Calculated properties

## Ba2Sr2SSe3 (space group Pmmm)
HSEsol results
remark: doubtful: it includes the strain energy of another functional's geometry
E_mix (ref. Ba4SSe3 and Sr4SSe3, both Pmmm): 25.57 meV per atom